Computed values

We ran DFT (PBEsol) on a neutral Zr-on-Hf antisite in HfZrO4 (Pc) (24-atom cell) and found that its mean outward displacement of first-shell atoms from the defect site is 0.009 Å and its displacement d_max of the most displaced host atom is 0.012 Å.
We ran DFT (PBEsol) on a neutral N vacancy (VN) in ScInN2 (R-3m) (28-atom host supercell, chemical potentials taken from the elemental phases) and found that its formation energy E_f is 2.92 eV.
We ran DFT-LDA on the Cr2SbTe (11-20) surface (P-6m2) (4.0 Å slab) and found that its total magnetic moment per atom is 1.51 μ_B/atom.
We ran DFT (PBEsol) on ScAlB2N4 (Pm) (remark: doubtful) and found that its hole effective mass (harmonic mean over directions) is 1.792 m_e.